Simulation summary

[DFT (PBEsol)] Ca₃Zn₅S₇Se (P3m1): V/N = 23.2 Å³ per atom
[HISS] La₂ZnAgGe₂ (P6̄m2): computed energy gap = 0.00 eV